HSE06@PBE gives the MgHf2O5(001) surface (space group Cmcm, No. 63) (10.4 Å film) an electron affinity of 1.5 eV.
GGA-PBEsol predicts that the beta-Ge3N4(0001) surface (4.6 Å film) has an electron affinity of 5.8 eV.
GGA-PBEsol gives the InAuSb2(11-20) surface (space group R3m, No. 160) (6.8 Å film) an electron affinity of 4.0 eV.
r²SCAN gives the Al2O3(11-20) surface (space group R-3, No. 148) (7.2 Å film) an electron affinity of 3.2 eV. When Al2O3 (phase not stated) is measured, the electron affinity is 1.35 eV.
LDA predicts that the Li3Ga2AlO6(100) surface (space group C2/m, No. 12) (12.9 Å film) has an electron affinity of 3.3 eV.
PBE+D3(BJ) predicts that the (100) surface of In2GaP3 (space group I-4m2) (10.1 Å film) has an electron affinity of 4.2 eV.
GGA-PBE gives the cubic AlN(110) surface (space group F-43m, No. 216) (6.2 Å film) an electron affinity of 3.1 eV. In the lab, AlN (wurtzite, P63mc) shows an electron affinity of 1.9 eV (298 K).
RPBE gives the (110) surface of HfSiO4 (space group F-43m) (8.7 Å film) an electron affinity of 5.2 eV.
LDA predicts that a two-dimensional (2D) nanosheet of ZrTiPt2Se4Te4 (remark: doubtful) has an electron affinity of 4.8 eV.
LAK predicts that a two-dimensional (2D) nanosheet of CdI2-type SnSe2 (1 layer) has an electron affinity of 5.0 eV. When SnSe2 (P-3m1) is measured, the electron affinity is 5.18 eV (n-type).
LDA predicts that a thin (0001)-oriented layer of Si3N4 (about 7 Å thick, with As for the outermost N) has an electron affinity of 4.3 eV.
LDA gives a two-dimensional (2D) nanosheet of alpha-TeI (2 layers) an electron affinity of 4.8 eV.